According to r²SCAN, orthorhombic copper chromium vanadium sulfide CuCr$_4$VS$_8$ (space group Pmma, orthorhombic) has a volumetric mass density of 3.88 g/cc, an energy above the convex hull of competing phases of 23 meV/atom and an atomisation energy per atom of 4.30 eV/atom. At the SCAN level, orthorhombic barium beryllium phosphide Ba$_2$BeP$_2$ (space group Ibam, orthorhombic) shows a volumetric mass density of 4.29 g/cc. At the r2SCAN+U+rVV10 level, tetragonal cesium molybdenum bromide CsMo$_2$Br$_7$ (space group I4$_1$/amd, tetragonal) shows a volumetric mass density of 4.81 g/cc and an energy above the convex hull of competing phases of 69 meV/atom. According to r²SCAN, monoclinic YMoBO$_6$ (space group P2$_1$, monoclinic) has a volumetric mass density of 4.61 g/cc, an energy above the convex hull of competing phases of 42 meV/atom and an atomisation energy per atom of 6.44 eV/atom. Measurements on Cu3As (cubic, I-43d) find a density of 8 g/cm³. According to r2SCAN+rVV10, Cu3As (space group P-3m1) (no spin) has a volumetric mass density of 8.11 g/cc, an atomisation energy per atom of 3.81 eV/atom and a DOS at E$_F$ of 0.257 per eV per atom. According to r2SCAN+rVV10, orthorhombic Al$_3$SbO$_6$ (space group Cmc2$_1$, orthorhombic) has a volumetric mass density of 4.30 g/cc, an energy above the convex hull of competing phases of 16 meV/atom and an atomisation energy per atom of 5.99 eV/atom. According to r²SCAN, monoclinic copper oxide Cu$_5$O$_7$ (space group C2/c, monoclinic) has a volumetric mass density of 6.00 g/cc, an atomisation energy per atom of 3.90 eV/atom and a DOS at E$_F$ of 0.261 per eV per atom. According to r²SCAN, cubic GeV$_4$O$_8$ (space group F$\bar{4}$3m, cubic) has a volumetric mass density of 4.81 g/cc, an energy above the convex hull of competing phases of 119 meV/atom and an atomisation energy per atom of 5.84 eV/atom.